Simulation summary

compound; symmetry; case; method; remark; result
Ag2CuSn; Pmn21; -; DFT (PBE); -; N(E) within ~0.2 eV of E_F 0.277 states/eV per atom
(11-20)-oriented CuPt-ordered In0.5Ga0.5As surface; R3m; film thickness 4.2 Å; PET-OMat-S (machine-learned potential); -; specific surface energy 0.37 J m⁻²
(001)-oriented B2 Ni1 Ta1 surface; Pnma; film thickness 8.1 Å; DFT (r2SCAN); -; N(E) within ~0.2 eV of E_F 0.526 states/eV per atom
(11-20)-oriented Cd1 N2 Si1 surface; R3m; film thickness 9.4 Å; SCAN; doubtful: it includes the strain energy of another functional's geometry; specific surface energy 0.36 J m⁻²
Sn1 Te4 V1; P2/m; neutral missing tin atom, 24-atom host supercell; r2SCAN+rVV10; -; "N(E) within ~0.4 eV of E_F 0.618 states/eV per atom; DOS spin polarization near E_F 3.65 %; total magnetization of the cell 0.184 μ_B; largest local magnetic moment (spin contribution) 1.826 μ_B"
Ga1 La1 Te3; P3m1; neutral tellurium self-interstitial, 35-atom supercell, elemental reference states; PBE+D3(BJ); -; formation energy 0.71 eV
(111)-oriented Cu3Au-type ZrIr3 surface; -; film thickness 13.8 Å; BLYP; doubtful: it includes the strain energy of another functional's geometry; specific surface energy 1.95 J m⁻²
Al1 B1 N2; R3m; -; PET-OMAD-S (machine-learned potential); -; formation energy per atom -1.06 eV/atom